DFT-r2SCAN gives MgZnO2 (Pmc21) with W on 6.25% of the Mg sites (1.3×10²¹ cm⁻³) (ordered alloy, periodic array of neutral dopants, at the undoped r2SCAN lattice, site symmetry m, no spin-orbit coupling) (remark: not checked against measurements; another form is close in energy, and other methods may prefer it) a calculated centroid of the majority-spin W d-derived in-gap level, measured from the valence band maximum of 2.48 eV, a calculated minimum energy of the spin-majority W d level in the band gap, measured from the valence band maximum of 2.21 eV, a calculated upper band edge of the in-gap W d level (majority spin) above the VB edge of 2.66 eV, an occupation of the in-gap W d level in the majority-spin channel of 100 % and a share on W of the majority-spin W d level in the gap of 65 %.